Simulation summary

HSE06 run on η-Ti₄Ni₂O finished: aggregate shear modulus = 110 GPa, polycrystalline Young's modulus E = 272 GPa, isotropic transverse contraction ratio = 0.239, elastic stiffness coefficient c11 = 312 GPa, elastic stiffness coefficient c12 = 104 GPa, elastic stiffness coefficient c13 = 104 GPa; vs lab value: Ti4Ni2O (phase not stated): Young's modulus = 261.9 GPa (reaction phase in brazed joint, nanoindentation)